DFT results

Within DFT (r2SCAN), V<sub>2</sub>Sn (No. 139) is found to have an elastic constant C13 of 113.3 GPa, an elastic constant C33 of 244.4 GPa, an elastic constant C44 of 97.68 GPa, a Poisson's ratio (Hill average) of 0.292, a longitudinal speed of sound in a polycrystal of 5.821 km/s and a transverse speed of sound in a polycrystal of 3.153 km/s. LuNbO<sub>4</sub> (No. 125) was studied in DFT (PBEsol) (remark: doubtful: the cell is unstable against strain in DFT), where its elastic constant C11 equals 260.3 GPa, its elastic constant C12 equals 81.80 GPa, its elastic constant C13 equals 114.1 GPa, its elastic constant C33 equals 362.1 GPa and its elastic constant C44 equals -84.26 GPa.